Calculated properties

According to PET-OMAD-S (machine-learned potential), the (100) surface of In3Ga2P5 (I-4m2) (6.0 Å film) has a surface energy of 0.79 J/m2.
According to HSE06, FeMnTa2 (#123) has a net magnetic moment μ of 0.25 μB/atom.
At the PET-OMat-S (machine-learned potential) level, SnPd5 (#67) (remark: without LO-TO splitting) shows a highest optical phonon frequency at Γ of 203 cm^-1.
According to PBEsol+SOC, Ni4Co (#87) has a DOS near EF (about ±0.4 eV) of 1.357 states/eV per atom, a maximum spin magnetic moment on a single atom of 1.718 μB and a maximum on-site orbital magnetic moment (absolute value) of 0.073 μB.
According to HSE06, a neutral V vacancy in VSiSb (P4/nmm) (24-atom cell, from the pure elements) (remark: doubtful: it includes the strain energy of another functional's geometry) has a formation enthalpy of 2.89 eV.
According to r2SCAN+SOC, a neutral H interstitial in CaLa2Ru (C2/m) (24-atom cell) has a DOS near EF (about ±0.4 eV) of 0.744 states/eV per atom.
At the TM level, Sb substituting for Te (site 4 of 5) in HfSeTe (Cm) (1 in 10) (remark: doubtful: it includes the strain energy of another functional's geometry) shows a ΔE_sub of 1.40 eV.
At the vdW-DF2 level, substitutional Ge on the Si site (Ge_Si) in V4SiSb2 (#15) (1 in 4) (remark: doubtful: it includes the strain energy of another functional's geometry) shows a ΔE_sub of 1.15 eV.
At the PBEsol level, substitutional Pb on the Si site (Pb_Si) in MnP-type PtSi (6.25% Pb) shows a DOS near EF (about ±0.4 eV) of 0.261 states/eV per atom.
At the rVV10 level, a neutral Sn vacancy (V_Sn) (site 1 of 2) in ZnSn2Mg3O6 (#6) (24-atom cell, from the pure elements) shows a formation enthalpy of 2.03 eV.
According to r²SCAN, the (001) surface of Pd4As (P-421c) (8.5 Å film) has an average nearest-neighbour interatomic distance of 2.422 Å, a film thickness measured between the outermost atomic centers of 7.155 Å and a min. internuclear distance of 2.381 Å.
According to HSE03, Pt2IrRuLa8 (#10) has a DOS near EF (about ±0.4 eV) of 0.821 states/eV per atom.
According to LDA, substitutional Se on the P site (Se_P) (site 3 of 3) in In2NP (#8) (1 in 9) has a calculated gap between the highest occupied and lowest unoccupied levels of 0.000 eV.
At the WC level, the (100) surface of AgCuAu2Sn2 (Immm) (6.0 Å film) shows a calculated Eg of 0.00 eV.
At the LDA+U level, the CoLaN3 (100) surface (#2) (12.1 Å film) (remark: doubtful: it includes the strain energy of another functional's geometry) shows a surface energy of 0.77 J/m2.
According to r²SCAN, the TiZrHf2N2 (010) surface (#38) (7.5 Å film) has a surface energy of 2.44 J/m2.
According to SCAN, Pt8SeS7 (#1) has a calculated Eg of 0.38 eV.
According to r2SCAN+rVV10, a neutral Te vacancy (V_Te) (site 6 of 7) in Mo2W2STe7 (#156) (36-atom cell, from the pure elements) (remark: doubtful: a reported test of magnetic order or of stability may not show what is said of it) has a formation enthalpy of 2.01 eV.
At the r²SCAN level, Sc3Y3P2As3Sb (#8) shows an enthalpy of formation of -1.62 eV/atom.
According to PBEsol, Mn3Fe2Co (Cmm2) has a volume of 10.7 Å^3/atom.
At the PBEsol level, Hf4GeSi (P4/mcc) shows an enthalpy of formation of -0.76 eV/atom.
At the r²SCAN level, the CuNi2Zr (100) surface (#139) (7.6 Å film) shows an E_vac − EF of 4.03 eV.
According to PBEsol, substitutional Ni on the Co site (Ni_Co) (site 1 of 2) in Co3MgO6 (#12) (1 in 9) has a DOS near EF (about ±0.4 eV) of 0.706 states/eV per atom, a spin polarisation of the electronic states near the Fermi level of -28.43 %, a net spin magnetisation per cell of 1.933 μB and a maximum spin magnetic moment on a single atom of 0.252 μB.
According to PBEsol, a film with its surfaces parallel to the (100) planes of InAg5Au4 (about 7 Å thick (on the ordered crystal's own axes)) has a cell length a of 4.105 Å, a unit-cell edge length b of 5.780 Å, an average nearest-neighbour interatomic distance of 2.795 Å and a thickness d from the bottommost to the topmost atom of 5.676 Å.